Simulation summary

compound  symmetry  method  imaginary part of the interband dielectric function at 3 eV  imaginary part of the interband dielectric function at 5 eV
Mg3Ir2CuIn3  P-62m  DFT (r2SCAN)  13  5.9